DFT results

[PW91] β-gallium oxide (C2/m, no. 12), (1 0 0) slab, t_film = 18.2 Å: E_vac − E_VBM = 7.1 eV
[PBE+D3(BJ)] Ga4 S1 Se1 Te2 (P3m1, no. 156), V_Te^0 center (site 1 of 2), 32 atoms per supercell, pure elements as reference: formation enthalpy = 2.1 eV